## tetragonal CdZnI4 (P-4m2), point defect Ga_{Zn}, 1-in-4 replacement
r²SCAN+rVV10 results
remark: doubtful: the moment doesn't fit the electron count, so bands are partly filled on this k-mesh
calculated widest band gap in the vicinity of the Fermi level: 1.213 eV
calculated HOMO-LUMO gap: 0.000 eV

## NiTa2O6 (P42/mnm), As substituting for Ni, 1 in 4
SOGGA results
total magnetization of the cell: 4.998 μ_B
maximum local spin moment: 1.384 μ_B

## Fe8Si (I4/mmm)
GGA-PBEsol results
remark: doubtful
elastic constant C13: 109.2 GPa
elastic constant C33: 360.0 GPa
elastic constant C44: 187.8 GPa
maximum local spin moment: 0.901 μ_B
ν (Hill average): 0.191
aggregate compressional wave velocity V_P: 6.734 km/s

## monoclinic In2Al2P3As (Cm), point defect Sn_{As}, 1-in-4 replacement
r²SCAN results
remark: doubtful: the moment doesn't fit the electron count, so bands are partly filled on this k-mesh
calculated widest band gap in the vicinity of the Fermi level: 0.570 eV
calculated HOMO-LUMO gap: 0.000 eV

## trigonal Cd3ZnS2Te2 (P3m1), point defect V_{Zn} (q = 0), supercell size: 32 atoms, reference: pure elements
r²SCAN+rVV10 results
E_form: 2.80 eV

## trigonal dizirconium silicide (P31m), point defect Ga_{Si} (site 1 of 2), 1-in-9 replacement
r²SCAN results
length of lattice vector a: 7.398 Å
c-axis lattice parameter: 3.783 Å
mean dopant–neighbour distance over the 9 closest atoms: 2.808 Å
volumetric strain based on volume per atom: 0.475 %

## rhombohedral CoAuSn6 (R-3), point defect Fe_{Co}, 1-in-4 replacement
GGA-PBEsol results
substitution energy E_sub: 0.77 eV

## hexagonal Hf5Ge3 (P63/mcm)
vdW-DF results
density of states N(E) averaged over approximately E_F ± 0.4 eV: 0.496 states/eV per atom

## hexagonal pentavanadium trisilicide (P63/mcm), point defect Nb_{V} (15-fold site), 1-in-20 replacement
r²SCAN results
remark: doubtful: the cells may be in different spin or electronic states, so their differences needn't come from the stated change
spin polarization near E_F: -1.74 %
maximum local spin moment: 0.905 μ_B

## W2Mo2Se5Te3 (Pm), neutral Se-on-Te antisite (site 1 of 3), 24-atom cell
HSE results
calculated widest band gap in the vicinity of the Fermi level: 1.291 eV
calculated HOMO-LUMO gap: 1.291 eV

## Cs2PoAt6 (Fm-3m), (111) surface, 13.8 Å film
r²SCAN results
CBM depth below vacuum: 4.28 eV

## tetragonal CaV2Ga4 (101) (I4/mmm), thickness t = 4.0 Å
HISS results
E_vac − E_F: 4.53 eV

## tetragonal Fe5Ir4 (I4/mmm)
r²SCAN results
remark: not the ground state
elastic constant C13: 193.4 GPa
elastic constant C33: 309.8 GPa
elastic constant C44: 135.6 GPa
maximum local spin moment: 3.080 μ_B
ν (Hill average): 0.323
aggregate compressional wave velocity V_P: 4.880 km/s

## trigonal LiYCu2P2 (P-3m1)
GGA-PBEsol results
enthalpy of formation: -0.86 eV/atom

## orthorhombic Zr4V4RuNi3 (Amm2), point defect H_{i} (q = 0), simulation box of 36 atoms
HSE results
density of states N(E) averaged over approximately E_F ± 0.4 eV: 0.739 states/eV per atom

## Pt3TeSe5, point defect Sb_{Te} in a sheet, 1-in-4 replacement
PET-OMat-S (machine-learned potential) results
substitution energy E_sub: 0.41 eV